First-principles data

Crystal & Space group & System & Functional & DOS within ~0.2 eV of EF [states/eV per atom] & Average band velocity magnitude at EF [10⁵ m/s] & Spin polarization near the Fermi level [%] & Maximum site-projected spin moment [μ_B] \\
\hline
TaFe2Ni & No. 123 & at 2.5 GPa & AM05 & 0.855 & 2.963 & -39.83 & 1.431 \\